Relaxed structures from a DFT study of Os on Ga's site in GaAs (F-43m)

They can include metastable forms and reference structures, such as a clean host or a free molecule. Learned potentials proposed many of the starting structures, and made any amorphous part.

A periodic cell (As128Ga127Os, charge +1), relaxed in HSE06:
256
Lattice="-11.3671 11.3671 11.3671 11.3671 -11.3671 11.3671 11.3671 11.3671 -11.3671" pbc="T T T"
Ga 11.336 8.523 -8.523
Ga 8.523 11.336 -8.523
As 7.1 7.101 -7.1
As 12.788 7.115 -7.115
As 9.943 9.944 -7.091
As 7.115 12.788 -7.115
Ga 5.678 5.679 -5.678
Ga 11.36 5.689 -5.689
Ga 8.516 8.516 -5.673
Ga 5.689 11.36 -5.689
As 7.1 4.26 -4.259
As 12.787 4.269 -4.268
As 4.259 7.101 -4.259
As 9.944 7.102 -4.259
As 7.102 9.945 -4.259
As 4.268 12.787 -4.268
Ga 17.04 2.851 -2.85
Ga 2.85 17.04 -2.85
Ga 5.683 2.837 -2.837
Ga 11.366 2.845 -2.845
Ga 2.837 5.684 -2.837
Ga 8.522 5.679 -2.838
Ga 14.205 5.688 -2.845
Ga 5.679 8.522 -2.838
Ga 11.365 8.525 -2.838
Ga 2.845 11.366 -2.845
Ga 8.524 11.365 -2.838
Ga 5.687 14.205 -2.845
As 1.37 1.371 -1.371
As 7.108 1.42 -1.42
As 12.786 1.423 -1.423
As 18.459 1.423 -1.423
As 4.251 4.251 -1.421
As 9.947 4.263 -1.42
As 15.626 4.265 -1.422
As 1.42 7.109 -1.42
As 7.098 7.098 -1.419
As 12.787 7.105 -1.42
As 4.262 9.947 -1.42
As 9.944 9.944 -1.419
As 1.423 12.786 -1.423
As 7.104 12.788 -1.42
As 4.264 15.626 -1.422
As 1.423 18.459 -1.423
Os 0 0 0
Ga 5.694 0 0
Ga 11.367 0 0
Ga 17.04 0 0
Ga 2.844 2.844 0.031
Ga 8.528 2.842 0.002
Ga 14.205 2.842 -0.001
Ga 0 5.694 0
Ga 5.678 5.678 0.007
Ga 11.367 5.684 0
Ga 2.842 8.528 0.002
Ga 8.522 8.522 0.002
Ga 0 11.367 0
Ga 5.683 11.367 0
Ga 2.842 14.206 -0.001
Ga 0 17.04 0
As 1.371 -1.371 1.371
As 7.108 -1.421 1.421
As 12.786 -1.423 1.423
As 18.459 -1.423 1.424
As -1.371 1.371 1.371
As 4.275 1.423 1.424
As 9.948 1.423 1.423
As 15.625 1.421 1.421
As 1.423 4.275 1.424
As 7.108 4.264 1.423
As 12.787 4.263 1.421
As -1.421 7.109 1.421
As 4.264 7.108 1.423
As 9.946 7.104 1.42
As 1.423 9.948 1.423
As 7.104 9.946 1.42
As -1.423 12.786 1.423
As 4.262 12.787 1.421
As 1.42 15.625 1.421
As -1.424 18.459 1.424
Ga 5.684 -2.837 2.837
Ga 11.366 -2.845 2.845
Ga 2.844 0.031 2.844
Ga 8.528 0.002 2.843
Ga 14.205 -0.002 2.843
Ga 0.031 2.844 2.844
Ga 11.368 2.845 2.845
Ga 17.05 2.837 2.837
Ga -2.837 5.684 2.837
Ga 8.529 5.687 2.845
Ga 14.212 5.68 2.838
Ga 0.001 8.529 2.843
Ga 5.687 8.529 2.845
Ga 11.368 8.525 2.839
Ga -2.845 11.366 2.845
Ga 2.845 11.368 2.845
Ga 8.524 11.369 2.839
Ga -0.002 14.206 2.843
Ga 5.679 14.212 2.838
Ga 2.837 17.05 2.837
Ga 17.04 -2.851 2.851
Ga 5.693 2.85 2.851
Ga 2.85 5.694 2.851
Ga -2.851 17.04 2.851
As 7.101 -4.26 4.26
As 12.786 -4.269 4.269
As 4.251 -1.421 4.252
As 9.947 -1.421 4.263
As 15.626 -1.422 4.265
As 1.423 1.423 4.276
As 7.108 1.422 4.265
As 12.787 1.421 4.263
As -1.421 4.252 4.252
As 4.266 4.266 4.266
As 9.947 4.269 4.269
As 15.633 4.26 4.26
As -4.26 7.101 4.26
As 1.422 7.108 4.265
As 7.107 7.107 4.266
As 12.789 7.103 4.259
As -1.421 9.947 4.263
As 4.268 9.947 4.269
As 9.946 9.946 4.259
As -4.269 12.787 4.269
As 1.42 12.787 4.263
As 7.102 12.789 4.259
As -1.423 15.626 4.265
As 4.26 15.633 4.26
Ga 5.679 -5.679 5.679
Ga 11.36 -5.689 5.689
Ga 2.837 -2.837 5.684
Ga 8.522 -2.838 5.68
Ga 14.205 -2.845 5.688
Ga 0 0 5.694
Ga 5.678 0.007 5.678
Ga 11.367 0 5.684
Ga -2.837 2.837 5.684
Ga 8.529 2.845 5.688
Ga 14.212 2.838 5.68
Ga 2.85 2.851 5.694
Ga -5.679 5.679 5.679
Ga 0.007 5.678 5.678
Ga 5.688 5.688 5.688
Ga 11.374 5.689 5.689
Ga -2.839 8.522 5.68
Ga 2.845 8.529 5.688
Ga 8.53 8.53 5.683
Ga -5.689 11.36 5.689
Ga 0 11.367 5.684
Ga 5.689 11.374 5.689
Ga -2.845 14.205 5.688
Ga 2.838 14.212 5.68
As 7.101 -7.101 7.101
As 12.788 -7.116 7.116
As 4.259 -4.26 7.101
As 9.944 -4.259 7.103
As 1.42 -1.421 7.109
As 7.098 -1.42 7.099
As 12.787 -1.42 7.105
As -1.421 1.421 7.109
As 4.264 1.422 7.108
As 9.946 1.42 7.105
As -4.26 4.26 7.101
As 1.422 4.265 7.108
As 7.107 4.266 7.107
As 12.789 4.259 7.103
As -7.101 7.101 7.101
As -1.42 7.099 7.099
As 4.266 7.107 7.107
As 9.946 7.115 7.116
As -4.259 9.945 7.103
As 1.42 9.947 7.105
As 7.115 9.946 7.116
As -7.116 12.788 7.116
As -1.42 12.788 7.105
As 4.259 12.79 7.103
Ga 11.336 -8.523 8.523
Ga 8.516 -5.673 8.517
Ga 5.679 -2.838 8.522
Ga 11.365 -2.839 8.525
Ga 2.842 0.002 8.529
Ga 8.522 0.001 8.522
Ga 0.001 2.842 8.529
Ga 5.687 2.845 8.529
Ga 11.368 2.838 8.525
Ga -2.838 5.68 8.522
Ga 2.845 5.688 8.529
Ga 8.53 5.683 8.53
Ga -5.674 8.516 8.517
Ga 0.001 8.522 8.522
Ga 5.683 8.53 8.53
Ga 11.398 8.523 8.523
Ga -8.523 11.336 8.523
Ga -2.839 11.365 8.525
Ga 2.838 11.369 8.525
Ga 8.523 11.398 8.523
As 9.943 -7.092 9.944
As 7.102 -4.259 9.945
As 4.262 -1.42 9.947
As 9.944 -1.419 9.944
As 1.423 1.423 9.948
As 7.104 1.42 9.947
As -1.421 4.263 9.947
As 4.268 4.269 9.948
As 9.946 4.258 9.947
As -4.259 7.102 9.945
As 1.42 7.105 9.947
As 7.115 7.115 9.946
As -7.092 9.944 9.944
As -1.419 9.944 9.944
As 4.258 9.947 9.947
As 9.996 9.996 9.996
Ga 8.523 -8.523 11.336
Ga -8.523 8.523 11.336
Ga 5.689 -5.689 11.36
Ga 2.845 -2.845 11.366
Ga 8.524 -2.838 11.366
Ga 0 0 11.367
Ga 5.683 0 11.367
Ga -2.845 2.845 11.366
Ga 2.845 2.845 11.369
Ga 8.524 2.839 11.369
Ga -5.689 5.689 11.36
Ga 0 5.684 11.367
Ga 5.689 5.689 11.374
Ga -2.839 8.525 11.366
Ga 2.838 8.525 11.369
Ga 8.523 8.523 11.398
As 7.115 -7.115 12.788
As 4.268 -4.268 12.787
As 1.423 -1.423 12.786
As 7.104 -1.42 12.788
As -1.423 1.423 12.786
As 4.262 1.421 12.787
As -4.269 4.269 12.787
As 1.42 4.263 12.787
As 7.102 4.259 12.79
As -7.116 7.115 12.788
As -1.42 7.104 12.788
As 4.259 7.103 12.79
Ga 5.687 -2.845 14.206
Ga 2.842 -0.002 14.206
Ga -0.002 2.842 14.206
Ga 5.679 2.838 14.212
Ga -2.845 5.688 14.206
Ga 2.838 5.68 14.212
As 4.264 -1.422 15.626
As 1.42 1.42 15.626
As -1.423 4.264 15.626
As 4.259 4.26 15.634
Ga 2.85 -2.851 17.041
Ga 0 0 17.041
Ga -2.851 2.85 17.041
Ga 2.837 2.837 17.051
As 1.423 -1.423 18.459
As -1.424 1.423 18.459

A periodic cell (As128Ga127Os, net moment 1 μB), relaxed in HSE06:
256
Lattice="-11.3671 11.3671 11.3671 11.3671 -11.3671 11.3671 11.3671 11.3671 -11.3671" pbc="T T T"
Ga 11.374 8.553 -8.53
Ga 8.545 11.353 -8.545
As 7.102 7.107 -7.103
As 12.791 7.117 -7.109
As 9.947 9.947 -7.096
As 7.121 12.784 -7.122
Ga 5.682 5.682 -5.683
Ga 11.365 5.692 -5.688
Ga 8.523 8.525 -5.68
Ga 5.692 11.365 -5.693
As 7.1 4.26 -4.261
As 12.785 4.269 -4.267
As 4.258 7.097 -4.259
As 9.944 7.105 -4.26
As 7.102 9.945 -4.261
As 4.268 12.789 -4.269
Ga 5.679 2.838 -2.838
Ga 11.366 2.844 -2.845
Ga 17.04 2.845 -2.847
Ga 2.837 5.672 -2.838
Ga 8.522 5.681 -2.841
Ga 14.207 5.684 -2.84
Ga 5.679 8.522 -2.841
Ga 11.366 8.526 -2.84
Ga 2.844 11.368 -2.845
Ga 8.522 11.368 -2.841
Ga 5.681 14.213 -2.843
Ga 2.836 17.067 -2.837
As 7.106 1.42 -1.421
As 12.786 1.422 -1.423
As 4.246 4.241 -1.415
As 9.946 4.263 -1.421
As 15.625 4.263 -1.42
As 1.419 7.097 -1.42
As 7.097 7.098 -1.42
As 12.787 7.105 -1.42
As 4.26 9.945 -1.421
As 9.942 9.945 -1.42
As 1.422 12.791 -1.423
As 7.1 12.79 -1.421
As 4.258 15.638 -1.423
As 1.415 18.497 -1.416
As 1.342 1.342 -1.342
Ga 5.687 0.001 0.004
Ga 11.366 -0.001 0
Ga 2.823 2.807 0.013
Ga 8.526 2.84 -0.001
Ga 14.206 2.84 0
Ga 19.91 2.807 -0.013
Ga -0.001 5.671 0
Ga 5.673 5.672 0
Ga 11.366 5.683 0
Ga 17.06 5.671 -0.001
Ga 2.838 8.522 -0.002
Ga 8.52 8.522 -0.001
Ga -0.001 11.369 0
Ga 5.679 11.368 -0.002
Ga 2.839 14.215 -0.002
Ga -0.001 17.066 0
As -1.342 1.341 1.342
As 7.109 -1.421 1.423
As 12.786 -1.422 1.424
As 18.463 -1.42 1.419
As 1.447 -1.332 1.448
As 4.275 1.42 1.433
As 9.947 1.422 1.423
As 15.627 1.42 1.421
As 18.487 4.241 1.415
As 1.422 4.254 1.423
As 7.107 4.263 1.42
As 12.787 4.263 1.421
As -1.42 7.097 1.419
As 4.259 7.1 1.418
As 9.946 7.105 1.419
As 1.416 9.944 1.416
As 7.1 9.946 1.418
As -1.423 12.791 1.422
As 4.258 12.791 1.417
As 1.418 15.638 1.418
As -1.416 18.497 1.415
Ga 5.691 -2.842 2.846
Ga 11.367 -2.845 2.846
Ga 17.047 -2.842 2.844
Ga 8.528 0 2.845
Ga 14.207 0.001 2.844
Ga 0.013 2.807 2.824
Ga 5.693 2.845 2.847
Ga 11.367 2.844 2.845
Ga 17.054 2.838 2.838
Ga -2.839 5.672 2.838
Ga 2.841 5.679 2.842
Ga 8.526 5.685 2.839
Ga 14.211 5.681 2.84
Ga -0.003 8.522 2.839
Ga 5.679 8.524 2.837
Ga 11.367 8.526 2.839
Ga -2.845 11.368 2.844
Ga 2.832 11.369 2.832
Ga 8.521 11.367 2.838
Ga -0.003 14.215 2.839
Ga 5.679 14.213 2.837
Ga -2.837 17.067 2.836
Ga 2.84 17.056 2.841
Ga 2.896 0.012 2.897
As -1.416 4.241 4.247
As 4.247 9.944 4.248
As 7.109 -4.265 4.265
As 12.786 -4.27 4.269
As 4.296 -1.43 4.297
As 9.948 -1.421 4.266
As 15.627 -1.422 4.265
As 1.432 1.42 4.276
As 7.111 1.422 4.269
As 12.787 1.423 4.266
As 4.264 4.262 4.264
As 9.947 4.269 4.266
As 15.633 4.26 4.261
As -4.26 7.097 4.259
As 1.418 7.1 4.26
As 7.101 7.102 4.257
As 12.789 7.105 4.26
As -1.422 9.945 4.26
As 9.943 9.946 4.257
As -4.269 12.789 4.268
As 1.417 12.791 4.258
As 7.097 12.79 4.255
As -1.423 15.638 4.259
As 4.26 15.633 4.261
Ga 5.683 -5.683 5.683
Ga 2.846 -2.842 5.692
Ga 8.529 -2.844 5.687
Ga 14.207 -2.845 5.687
Ga 0.004 0.001 5.688
Ga 5.705 0.003 5.705
Ga 11.368 0.001 5.687
Ga -2.839 2.838 5.679
Ga 2.846 2.846 5.693
Ga 8.53 2.846 5.687
Ga 14.209 2.846 5.685
Ga -5.683 5.682 5.682
Ga 0 5.672 5.674
Ga 5.683 5.684 5.683
Ga 11.368 5.692 5.688
Ga -2.841 8.522 5.679
Ga 2.836 8.524 5.68
Ga 8.52 8.525 5.675
Ga -5.693 11.365 5.692
Ga -0.002 11.368 5.68
Ga 5.661 11.37 5.661
Ga 11.362 11.368 5.678
Ga -2.844 14.213 5.681
Ga 2.836 14.213 5.679
As 4.265 -4.265 7.109
As 9.948 -4.267 7.107
As 1.422 -1.421 7.109
As 7.118 -1.424 7.119
As 12.788 -1.422 7.106
As -1.422 1.42 7.106
As 4.268 1.422 7.112
As 9.949 1.424 7.109
As -4.262 4.26 7.1
As 1.419 4.263 7.108
As 7.106 4.266 7.106
As 12.789 4.271 7.108
As -7.104 7.107 7.103
As -1.421 7.098 7.097
As 4.257 7.102 7.102
As 9.942 7.116 7.108
As -4.261 9.945 7.102
As 1.417 9.946 7.101
As 7.069 9.937 7.07
As -7.122 12.784 7.121
As -1.422 12.79 7.101
As 4.255 12.79 7.098
As 9.933 12.787 7.091
As 7.102 15.629 7.102
Ga 8.524 -5.688 8.525
Ga 5.686 -2.844 8.53
Ga 11.368 -2.845 8.528
Ga 2.844 0 8.528
Ga 8.534 0.002 8.534
Ga -0.001 2.84 8.527
Ga 5.687 2.846 8.53
Ga 11.368 2.848 8.527
Ga -2.841 5.681 8.522
Ga 2.839 5.685 8.527
Ga 8.525 5.689 8.526
Ga -5.681 8.525 8.523
Ga -0.001 8.522 8.52
Ga 5.674 8.525 8.52
Ga 11.358 8.552 8.528
Ga -8.546 11.353 8.545
Ga -2.841 11.368 8.523
Ga 2.838 11.367 8.522
Ga 8.469 11.379 8.47
As 9.943 -7.113 9.944
As 7.107 -4.267 9.948
As 4.266 -1.421 9.949
As 1.422 1.422 9.948
As 7.108 1.424 9.95
As -1.422 4.263 9.946
As 4.266 4.269 9.948
As 9.948 4.271 9.948
As -4.261 7.105 9.944
As 1.419 7.105 9.946
As 7.108 7.116 9.942
As -7.097 9.947 9.947
As -1.421 9.946 9.943
As 4.257 9.946 9.944
As 9.918 10.033 9.918
As 7.09 12.787 9.934
As 9.95 -1.423 9.95
Ga 2.846 -2.845 11.368
Ga 8.527 -2.845 11.369
Ga -0.001 -0.001 11.367
Ga 5.687 0.001 11.368
Ga -2.846 2.844 11.366
Ga 2.844 2.844 11.367
Ga 8.527 2.848 11.369
Ga -5.689 5.692 11.365
Ga -0.001 5.684 11.367
Ga 5.687 5.692 11.368
Ga -2.84 8.526 11.366
Ga 2.839 8.526 11.368
Ga -8.53 8.553 11.375
Ga 8.528 8.552 11.359
Os 11.366 11.271 11.366
Ga 5.678 11.368 11.363
As 4.269 -4.27 12.787
As 1.423 -1.422 12.787
As 7.106 -1.422 12.788
As -1.424 1.422 12.786
As 4.265 1.423 12.788
As -4.267 4.269 12.786
As 1.421 4.263 12.787
As 7.107 4.271 12.79
As -7.11 7.117 12.791
As -1.42 7.105 12.787
As 4.26 7.105 12.789
Ga 5.687 -2.845 14.208
Ga 2.844 0.001 14.207
Ga 0 2.84 14.207
Ga 5.685 2.846 14.21
Ga -2.841 5.685 14.207
Ga 2.84 5.681 14.211
As 4.264 -1.422 15.627
As 1.42 1.42 15.627
As -1.421 4.263 15.626
As 4.26 4.26 15.633
Ga 2.843 -2.842 17.047
Ga -2.847 2.845 17.041
Ga 2.837 2.838 17.054
Ga -0.001 5.671 17.06
As 1.419 -1.42 18.463
As 1.414 4.241 18.487
Ga -0.014 2.807 19.91

A periodic cell (As128Ga127Os, charge -1), relaxed in r2SCAN:
256
Lattice="-11.3358 11.3358 11.3358 11.3358 -11.3358 11.3358 11.3358 11.3358 -11.3358" pbc="T T T"
Ga 11.353 8.566 -8.555
Ga 8.563 11.352 -8.554
As 7.088 7.088 -7.086
As 12.749 7.118 -7.111
As 9.922 9.923 -7.089
As 7.116 12.748 -7.11
Ga 5.67 5.67 -5.67
Ga 11.341 5.69 -5.686
Ga 8.508 8.509 -5.675
Ga 5.688 11.34 -5.685
As 7.086 4.252 -4.252
As 12.751 4.264 -4.26
As 4.252 7.085 -4.252
As 9.921 7.089 -4.255
As 7.088 9.921 -4.254
As 4.263 12.752 -4.259
Ga 5.664 2.84 -2.833
Ga 11.338 2.841 -2.839
Ga 17.012 2.828 -2.828
Ga 2.84 5.663 -2.832
Ga 8.505 5.672 -2.838
Ga 14.174 5.667 -2.832
Ga 5.671 8.504 -2.837
Ga 11.341 8.505 -2.837
Ga 2.841 11.338 -2.839
Ga 8.504 11.341 -2.837
Ga 5.666 14.175 -2.832
Ga 2.827 17.015 -2.827
As 7.08 1.418 -1.416
As 12.753 1.421 -1.418
As 15.592 4.248 -1.416
As 4.259 4.258 -1.417
As 9.92 4.253 -1.418
As 1.418 7.079 -1.415
As 7.094 7.094 -1.42
As 12.756 7.085 -1.417
As 4.252 9.92 -1.418
As 9.923 9.923 -1.419
As 1.42 12.754 -1.418
As 7.085 12.756 -1.417
As 4.247 15.594 -1.416
As 1.334 1.334 -1.248
Ga 5.654 0.008 0.008
Ga 11.337 0 0
Ga 2.827 2.825 -0.007
Ga 8.499 2.834 -0.004
Ga 14.176 2.832 0.001
Ga 0.007 5.652 0.008
Ga 5.673 5.673 -0.009
Ga 11.338 5.668 0
Ga 2.834 8.499 -0.003
Ga 8.508 8.508 -0.002
Ga 0 11.337 0
Ga 5.668 11.339 0
Ga 2.832 14.177 0.001
As 1.339 -1.243 1.341
As -1.247 1.336 1.337
As 7.08 -1.416 1.419
As 12.753 -1.419 1.421
As 4.251 1.427 1.43
As 9.916 1.413 1.413
As 15.594 1.414 1.415
As 1.427 4.249 1.428
As 12.757 4.249 1.416
As 7.086 4.253 1.412
As -1.416 7.079 1.419
As 4.252 7.085 1.412
As 9.922 7.087 1.416
As 1.412 9.916 1.413
As 7.086 9.922 1.416
As -1.419 12.754 1.421
As 4.249 12.757 1.415
As 1.414 15.596 1.414
Ga 5.665 -2.832 2.842
Ga 11.338 -2.839 2.842
Ga 17.013 -2.828 2.829
Ga 2.832 -0.01 2.833
Ga 8.5 -0.004 2.835
Ga 14.175 0.001 2.833
Ga -0.008 2.827 2.83
Ga 5.672 2.831 2.833
Ga 11.338 2.825 2.825
Ga 17.018 2.83 2.831
Ga -2.832 5.663 2.841
Ga 2.831 5.67 2.831
Ga 8.502 5.665 2.826
Ga 14.176 5.667 2.834
Ga -0.004 8.499 2.834
Ga 5.665 8.502 2.826
Ga 11.338 8.501 2.836
Ga -2.839 11.338 2.841
Ga 2.824 11.338 2.824
Ga 8.5 11.338 2.836
Ga 0 14.177 2.832
Ga 5.666 14.176 2.833
Ga -2.827 17.015 2.827
Ga 2.83 17.019 2.831
As 15.592 -1.417 4.249
As 4.248 4.248 4.249
As 9.917 4.235 4.235
As 15.594 4.248 4.248
As 7.078 7.078 4.24
As 4.234 9.917 4.234
As 9.916 9.916 4.25
As 1.415 12.757 4.249
As 7.081 12.757 4.25
As -1.416 15.594 4.248
As 4.247 15.595 4.248
As 7.086 -4.253 4.252
As 12.751 -4.261 4.264
As 4.264 -1.418 4.265
As 9.92 -1.418 4.254
As 1.429 1.427 4.252
As 7.086 1.412 4.254
As 12.757 1.416 4.25
As -1.418 4.26 4.261
As -4.252 7.085 4.252
As 1.412 7.085 4.253
As 12.757 7.082 4.25
As -1.418 9.92 4.253
As -4.26 12.752 4.263
Ga 11.335 5.646 5.645
Ga 5.643 11.336 5.643
Ga 5.67 -5.67 5.671
Ga 11.339 -5.687 5.689
Ga 2.841 -2.833 5.666
Ga 8.505 -2.838 5.672
Ga 14.174 -2.833 5.668
Ga 0.008 0.008 5.655
Ga 5.677 -0.009 5.677
Ga 11.338 0 5.669
Ga -2.834 2.841 5.665
Ga 2.832 2.832 5.672
Ga 8.502 2.827 5.666
Ga 14.175 2.834 5.668
Ga -5.671 5.67 5.671
Ga -0.009 5.674 5.675
Ga 5.662 5.662 5.662
Ga -2.838 8.505 5.671
Ga 2.826 8.502 5.665
Ga 8.492 8.493 5.657
Ga -5.686 11.34 5.688
Ga -0.001 11.339 5.668
Ga 11.329 11.331 5.675
Ga -2.833 14.175 5.667
Ga 2.833 14.176 5.667
As 9.908 7.048 7.047
As 7.044 9.909 7.045
As 7.088 -7.087 7.088
As 12.748 -7.113 7.117
As 4.252 -4.253 7.087
As 9.921 -4.255 7.09
As 1.418 -1.416 7.081
As 7.096 -1.421 7.097
As 12.756 -1.418 7.086
As -1.417 1.418 7.081
As 4.254 1.412 7.087
As 9.922 1.417 7.088
As 7.079 4.241 7.079
As -4.253 4.253 7.087
As 1.412 4.253 7.086
As 12.757 4.252 7.083
As -7.087 7.089 7.088
As -1.421 7.095 7.095
As 4.24 7.079 7.079
As -4.255 9.921 7.089
As 1.416 9.922 7.087
As 12.746 9.919 7.093
As -7.111 12.748 7.116
As 9.917 12.747 7.093
As -1.418 12.756 7.085
As 4.25 12.758 7.082
Ga 8.509 -5.676 8.51
Ga 5.672 -2.838 8.506
Ga 11.341 -2.838 8.505
Ga 2.835 -0.004 8.5
Ga 8.509 -0.002 8.51
Ga -0.004 2.834 8.5
Ga 5.666 2.827 8.503
Ga 11.338 2.837 8.502
Ga -2.838 5.672 8.506
Ga 2.826 5.665 8.502
Ga 8.492 5.659 8.493
Ga -5.675 8.51 8.509
Ga -0.002 8.509 8.508
Ga 5.658 8.492 8.492
Ga 11.327 8.461 8.457
Ga -2.838 11.341 8.505
Ga 2.836 11.338 8.501
Ga 8.456 11.329 8.454
Ga 11.351 -8.558 8.562
Ga -8.556 11.351 8.562
As 9.802 9.809 9.797
As 9.922 -7.093 9.922
As 7.09 -4.256 9.922
As 4.254 -1.418 9.921
As 9.923 -1.42 9.924
As 1.413 1.413 9.917
As 7.088 1.417 9.923
As 4.236 4.236 9.918
As -1.419 4.253 9.92
As 9.917 4.252 9.917
As 7.049 7.049 9.909
As -4.255 7.09 9.922
As 1.416 7.087 9.922
As 12.745 7.098 9.919
As -7.09 9.923 9.922
As -1.42 9.923 9.923
As 4.25 9.917 9.916
As 7.094 12.746 9.918
Os 11.183 11.182 11.185
Ga 5.69 -5.687 11.341
Ga 2.842 -2.839 11.338
Ga 8.505 -2.839 11.341
Ga 0 0 11.337
Ga 5.669 0 11.339
Ga -2.839 2.841 11.338
Ga 2.825 2.825 11.338
Ga 8.501 2.837 11.339
Ga 5.646 5.647 11.335
Ga -5.687 5.69 11.341
Ga -0.001 5.669 11.339
Ga 11.33 5.679 11.33
Ga -2.838 8.505 11.341
Ga 2.836 8.501 11.338
Ga 8.461 8.464 11.326
Ga 5.676 11.331 11.33
Ga 8.563 -8.558 11.352
Ga -8.556 8.566 11.354
As 7.117 -7.113 12.749
As -7.112 7.118 12.749
As 9.919 7.099 12.746
As 7.094 9.919 12.747
As 4.264 -4.261 12.751
As 1.421 -1.419 12.753
As 7.086 -1.418 12.756
As -1.419 1.421 12.754
As 4.25 1.416 12.757
As 1.416 4.25 12.757
As -4.261 4.264 12.751
As 7.083 4.252 12.757
As -1.417 7.086 12.756
As 4.251 7.083 12.757
Ga 5.667 -2.833 14.174
Ga 2.833 0.001 14.176
Ga 0.001 2.832 14.176
Ga 5.668 2.834 14.176
Ga -2.833 5.667 14.174
Ga 2.834 5.667 14.176
As 4.249 -1.417 15.592
As 1.415 1.414 15.594
As -1.416 4.248 15.592
As 4.248 4.248 15.594
Ga 2.828 -2.828 17.012
Ga -2.829 2.828 17.012
Ga 2.831 2.83 17.018
